Calculated properties

[r2SCAN ΔSCF on r2SCAN+rVV10 geometries] AlN(0001), with three F for every four top Al atoms, surface F atom (bonded to Al; 0.1 Å below the adsorbate-free surface's top heavy atom; F-Al 1.66 Å; one of 3 alike) beside intact adsorbed SiH4, coverage 1.00 per nm² (remark: its lab check passed, but had no case like this; the slab has an unscreened polarization field; the slab's own field lowers the top's lines by roughly 0.55 eV against the substrate's; a bond of the surface opens): F 1s core-level binding energy (CLBE, from the surface's pre-adsorption vacuum level, aligned to one measured peak) = 690.31 eV
[r2SCAN ΔSCF on r2SCAN+rVV10 geometries] HfO2(001) (monoclinic, clean surface), F atom (bonded to C; F-C 1.36 Å; one of 3 alike) of intact adsorbed hexafluoroacetylacetone (enol), adsorbate coverage of 0.95 per nm² (remark: its lab check passed, but had no case like this; the surface is metastable, as it has a lower form; at best metastable, as a reacted form is lower; a bond of the surface opens): F 1s core-level binding energy (CLBE, from the surface's pre-adsorption vacuum level, aligned to one measured peak) = 693.36 eV
[HSE06 ΔSCF on r2SCAN+rVV10 geometries] hydroxylated anatase TiO2(001), with 4.7 terminal OH per nm², F atom (bonded to Mo, and to Ti of the surface; F-Mo 2.06 Å, F-surface Ti 2.07 Å) of intact adsorbed MoF6, coverage 0.78 per nm² (remark: its lab check passed, but had no case like this; the real surface's full reconstruction is left out; at best metastable, as a reacted form is lower): F 1s core-level binding energy (CLBE, from the surface's pre-adsorption vacuum level, aligned to one measured peak) = 690.69 eV
[HSE06 ΔSCF on r2SCAN+rVV10 geometries] (2×1)-reconstructed Si(100) surface with each dimer atom capped by one F, surface F atom (bonded to Si, and to Hf of the adsorbate; 0.1 Å above the adsorbate-free surface's top heavy atom) beside intact adsorbed HfCp(NMe2)3, adsorbate coverage of 0.85 per nm² (remark: its lab check passed, but had no case like this; partly dissociated, with a bond stretched by over 18%; at best metastable, as a reacted form is lower): F 1s core-level binding energy (CLBE, from the surface's pre-adsorption vacuum level, aligned to one measured peak) = 690.68 eV
[r2SCAN ΔSCF on r2SCAN+rVV10 geometries] Si0.5Ge0.5(100), with OH on each dimer's Si and H on its Ge, on alternate sides of the row, F atom (in F2N; bonded to N; accepting an H bond from O; one of 2 alike) of reacted NF3 (split into F2N (on Ge) and F (on Si)), coverage 0.82 per nm² (remark: one random arrangement of the alloy; other products may be lower; less sure, as electrons probably drifted into a level that the hole pulls down): F 1s core-level binding energy (CLBE, from the surface's pre-adsorption vacuum level, aligned to one measured peak) = 690.28 eV
[RPBE ΔSCF on r2SCAN+rVV10 geometries] bare Ru(0001) surface, F atom (bonded to Ti) of intact adsorbed TiF4, adsorbate coverage of 0.99 per nm² (remark: its lab check passed, but had no case like this): F 1s core-level binding energy relative to EF (calibrated against one experimental peak) = 683.87 eV
[r2SCAN ΔSCF on r2SCAN+rVV10 geometries] surface-hydroxylated m-ZrO2(-111) (4.5 OH_br/nm²), F atom (bonded to C; one of 3 alike) of intact adsorbed CF3COOH, adsorbate coverage of 0.75 per nm² (remark: its lab check passed, but had no case like this; at best metastable, as a reacted form is lower; a bond of the surface opens): F 1s core-level binding energy (CLBE, from the surface's pre-adsorption vacuum level, aligned to one measured peak) = 692.65 eV